Crystal; Symmetry; System; Method; Result
Cd₂PCl; P3m1; (112̄0)-oriented surface, film thickness 6.5 Å; PBE+D3(BJ); CBM depth below vacuum 4.17 eV
CsCaH₃; R3̄m; lutetium incorporated on the calcium sublattice, ε_biaxial = -1%, strain plane (111) in the ordered-cell basis, doping level 1/7; r²SCAN; substitutional energy 1.09 eV